First-principles data

hybrid DFT (HSE06) predicts that O on N's site next to Sc on Al's site in wurtzite AlN [P63mc] (charge 0, spin 1/2, about C1 symmetry, nucleus: Al with 3 N at 1.89 to 1.92 Å and 1 O at 1.96 Å, 2.94 Å from the atom with the most spin) (remark: the isotropic part lacks core polarization) has an isotropic hyperfine parameter a for ²⁷Al of 108 MHz and an axial part b of the aluminum-27 hyperfine interaction (A∥ = A_iso + 2b) of 15.1 MHz.